First-principles data

Within DFT (LDA), a CuInP2S6-type monolayer of AgInP2Se6 (uniform polarization reversal at fixed lattice) (remark: not checked against measurements) is found to have a polarization switching barrier of 1.88 meV per 10-atom cell.

a CuBiP2Se6 monolayer isostructural with monolayer CuInP2S6 (uniform polarization reversal at fixed lattice) was studied in r²SCAN+rVV10 (remark: not checked against measurements), where its polarization switching barrier equals 74.20 meV per 10-atom cell.